DFT results

At the DFT-r2SCAN level, crystalline ScTiN₂ in contact with ZrO₂ (remark: a learned potential made the glass; this method failed its lab check) shows an effective work function of 3.809 eV.
At the DFT-HSE06 level, InAs (space group F-43m) shows a computed band gap with SOC of 0.29 eV. Experimentally, it has a band gap of 0.36 eV (zinc blende).
At the r²SCAN+rVV10 with HSE06 band edges level, YPt₂(100) on LaSeF(101̄0) (remark: this method failed a lab check: a barrier's change between two metals on one substrate) shows an electron Schottky barrier of 0.12 eV and a hole Schottky barrier of 2.32 eV.
According to r²SCAN+rVV10 with HSE06 band edges, Pnma TiSi(001) on Fd-3m Ag2MoO4(111) (remark: this method failed a lab check: a barrier's change between two metals on one substrate) has an electron Schottky barrier of 1.09 eV and a hole Schottky barrier of 2.41 eV.
At the r²SCAN+rVV10 level, Im-3m Cs(100) on Fm-3m Ir(100) shows a work of separation per unit area of 1.75 J m-2, a closest atomic contact across the interface of 3.26 Å and a contact potential difference V_CPD of -3.67 eV.
According to r²SCAN+rVV10 with HSE06 band edges, TeO₂(110)/Ca₄P₂O(101) has a valence band step from Ca₄P₂O to TeO₂ of -1.94 eV and a conduction band step from Ca₄P₂O to TeO₂ of 0.14 eV.
At the r²SCAN+rVV10 level, Hf-terminated SrHfO₃(101) with an Au(111) overlayer (remark: this method failed a lab check: a work of adhesion's change between two substrates) shows an interface separation energy of 1.04 J m-2, a W_adh (upper limit 2 × metal surface energy) of 1.04 J m-2 and a wetting angle θ of 99 deg.
At the DFT-r2SCAN level, SiO₂(amorphous)/HfO₂(largely crystalline) with a layer of 75% Al–25% Ga mixed oxide (remark: a learned potential made the glass) shows a ΔVth of 0.193 V, an increase in stack thickness of 1.978 Å and an energy difference ΔE per cation relative to the parent oxide crystal of 0.378 eV.
According to r²SCAN+rVV10 with HSE06 band edges, P-3m1 Co2AlSi2(01-11) on Immm Na2PtO2(001) (remark: this method failed a lab check: a barrier's change between two metals on one substrate) has an electron Schottky barrier of 1.06 eV and a hole Schottky barrier of 2.13 eV.
According to r²SCAN with HSE06 band edges, the Zr/InGaP₂(001) interface (remark: this method failed a lab check: a barrier's change between two contacts on one III–V crystal; this method failed a lab check: a barrier's change between two nitrides or other such compounds on Si or Ge) has an electron Schottky barrier of 0.56 eV and a hole Schottky barrier of 1.18 eV.
At the r²SCAN+rVV10 with HSE06 band edges level, a bilayer with Mo₀.₅W₀.₅Se₂ on top of MgAl₂Se₄ shows a conduction band step from MgAl₂Se₄ to Mo₀.₅W₀.₅Se₂ of -0.376 eV.
According to DFT-r2SCAN, the WSi₂/Si(111) interface, with segregated O has an interface energy E_int of 0.79 J m-2.
According to r²SCAN+rVV10, IrO₂(101)/rhombohedral GeTe(112̄0) (remark: this method failed a lab check: work of separation) has a work of separation per unit area of 1.77 J m-2.
At the r²SCAN+rVV10 level, C2/c LaNbO4(110) on R-3 TiNb3O6(11-20) shows a work of separation per unit area of 0.95 J m-2, a closest atomic contact across the interface of 2.15 Å and an interface dipole Δ of -1.38 eV.
According to r²SCAN+rVV10 with HSE06 band edges, hexagonal CdS(112̄0)/Ag₂O(110) has a valence band step from Ag₂O to CdS of -0.22 eV and a conduction band step from Ag₂O to CdS of 0.94 eV.
At the r²SCAN+rVV10 level, YIr₂(110)/SrBi₂O₄(100) shows a closest atomic contact across the interface of 2.07 Å and an interface dipole Δ of 1.30 eV.